formula; symmetry; case; theory; remark; low-frequency dielectric constant
In7AlP8; Amm2; -; r²SCAN+D3(BJ); -; 12
UO3; P212121; under +5.4% shear between [100] and [010]; DFT-r2SCAN; -; 24
ScGaAl2O6; P-3m1; on the lattice of ScInAl2O6; DFT-PBEsol; -; 18
CsNa2As; Fm-3m; -; DFT-PBEsol; doubtful; 34